Calculated properties

1. unsupported (100) nanosheet comprising 6 cationic layers of orthorhombic Pca21-ZrO2, polar axis c, 1×2 cell, bare, doped with 2 Y for Zr and 1 O vacancy per 51 Å² cell, dopants in the middle layers: r2SCAN+rVV10 (remark: not checked against measurements; the doped film is only metastable) dissolution energy of bixbyite Y2O3 with displaced host cations forming monoclinic ZrO2 0.654 eV per Y, magnitude of the doping-induced change in the vacuum-level step 0.33 eV